Calculated properties

## TiRhAl5 [#123]
HISS results
lowest optical phonon at the zone centre (negative if imaginary): 167.2 cm⁻¹

## zinc-blende MgSe [#216], +2.25% biaxial strain in the (111) plane
PET-MAD-S 1.6 (machine-learned potential) results
lowest optical phonon at the zone centre (negative if imaginary): 261.0 cm⁻¹
mean lattice thermal conductivity at 300 K: 25.61 W/(m K)
lattice thermal conductivity across the c axis at 300 K: 25.49 W/(m K)
lattice thermal conductivity along the c axis at 300 K: 25.83 W/(m K)
mean lattice thermal conductivity at 300 K with a single isotope of each element: 28.65 W/(m K)